First-principles data

compound; symmetry; system; functional; remark; result; experiment
(110)-oriented YbCeSe3 surface; #63; 3.8 Å film; hybrid DFT (HSE06); doubtful: this k-mesh is coarse for a metal; electron affinity (EA) 4.6 eV; -
Mg6FePd5In2; #1; close pair; DFT (r2SCAN); -; minimum Fe–Fe separation 2.545 Å; -
Li2H4O2BrI; #25; neutral iodine on the bromine site (IBr), 40-atom cell, from the pure elements; vdW-DF2; -; formation energy 0.6 eV; -
MgZrNi2; #38; -; DFT-PBEsol; -; atomic volume 16 Å3/atom; -
Hf2SSe3; #31; 2D form, 2 layers; r2SCAN+D3(BJ); doubtful; electron affinity (EA) 5.0 eV; -
Fe4Pd5; #139; -; HSE12; -; magnetic moment per atom 1.7 Bohr magnetons per atom; -
W2CoPt5; Amm2; -; DFT (r2SCAN); doubtful: a missing or small moment may come from starting with too little spin, or none; formation energy from the elements -0.1 eV per atom; -
(010)-oriented RhNi3Si2 surface; #26; 20.7 Å film; DFT (LDA); -; electron work function 4.8 eV; -
(100)-oriented MgLaPdSi2 surface; #119; 8.3 Å film; DFT (r2SCAN); -; "average nearest-neighbour interatomic distance 2.599 Å; film thickness measured between the outermost atomic centers 6.782 Å; minimum distance between any two atoms 2.343 Å"; -
(010)-oriented MgCdS2 surface; #26; 14.1 Å film; hybrid DFT (HSE06); -; calculated Eg^dir 3.292 eV; -
Ca2Pt3PdAl4; P-4m2; neutral Ca-on-Al antisite (site 3 of 3), 30-atom cell; DFT (r2SCAN); -; near-Fermi-level density of states (DOS, window half-width ≈ 0.4 eV) 0.418 states/eV per atom; -
β-CuI; #164; -; HISS+SOC; -; "calculated Eg^dir 3.122 eV; hole conductivity effective mass (directional harmonic mean) 0.529 m_0"; "CuI (F-43m): hole mass 1.4 m_e (from emission band temperature shift, exciton-electron collision emission); CuI (γ, zincblende, F-43m): band gap 3.12 eV (0 K, direct)"
(010)-oriented Hf2NiGeSi surface; #12; 5.8 Å film; r2SCAN+rVV10; -; calculated bandgap 0.0 eV; -
TiTaNbRh; P4mm; Au substituting for Rh, 25% Au; r2SCAN+rVV10; -; near-Fermi-level density of states (DOS, window half-width ≈ 0.4 eV) 0.790 states/eV per atom; -
IrRh2In3; -; slab cut parallel to the (010) plane, about 13 Å thick ({110} on the underlying cubic axes), with Zn for the outermost In; HISS+SOC; -; electron work function 4.7 eV; -
Hf2Ge; #140; calcium-for-hafnium substitution (CaHf), 1 in 16; MS0; -; near-Fermi-level density of states (DOS, window half-width ≈ 0.4 eV) 0.568 states/eV per atom; -